formula; functional; remark; energy in the hcp hollow less that in the fcc hollow [eV]
single fluorine atom on the (0001) face of ruthenium; r2SCAN+rVV10; -; 0.058
a single Ir adatom on one layer of pseudomorphic Rh on Ir(111); r2SCAN+rVV10; the added element's arrangement is assumed; -0.071